monoclinic YScGe2 (Pm, #6) | LDA (VWN) (remark: doubtful: it includes the strain energy of another functional's geometry) | E_mix (ref. ScGe and YGe, both Cmcm) 30.90 meV/atom